Calculated properties

When NiCo₃Si₈ (space group C2/m) (under biaxial strain of +0.8% in the (100) plane) is calculated with PET-OMat-S (machine-learned potential), the V/N is 13.0 Å3/atom.
When Ga₆N₅As (space group R32) (4.5 GPa) is calculated with HSE06@PBE, the calculated energy gap is 1.18 eV.